Computed values

1T-HfS2 (P-3m1), neutral Hf interstitial, under -3% of biaxial strain in the (0001) plane, 27-atom cell, Hf-rich by vdW-DF2 (remark: doubtful: it includes the strain energy of another functional's geometry) -> formation energy -0.06 eV
ThRu2Ge2 (I4/mmm), neutral missing Th atom (v_Th), 25-atom cell, from the pure elements by r2SCAN -> formation energy 4.96 eV
ruthenium metal (Fm-3m), neutral Ru self-interstitial (Ru_i), 36-atom cell, from the pure elements by PBEsol -> formation energy 6.35 eV
ordered CdS0.5Se0.5 (R3m), neutral missing S atom (v_S) (site 1 of 2), 32-atom cell, from the pure elements by r2SCAN -> formation energy 3.06 eV
SnPt2S6 (P-3m1), neutral Pt self-interstitial (Pt_i), 36-atom cell, from the pure elements by r²SCAN+D3(BJ)-ATM (remark: doubtful: it relaxed to a cell whose proportions differ from the given one's by over 8%) -> formation energy 1.34 eV
Co2NiSi6 (C2/m), neutral missing Ni atom (v_Ni), 36-atom cell, from the pure elements by r²SCAN+rVV10 (remark: doubtful: it includes the strain energy of another functional's geometry) -> formation energy 2.67 eV
TaWSi4 (C2/m), neutral missing Ta atom (v_Ta), 36-atom cell, from the pure elements by PET-OMAD-S (machine-learned potential) -> formation energy 3.98 eV
Na2Cu4S3 (C2/m), neutral missing Na atom (v_Na) (13-fold site), 36-atom cell, from the pure elements by PET-OMAD-S+D3(BJ) (machine-learned potential) -> formation energy 2.34 eV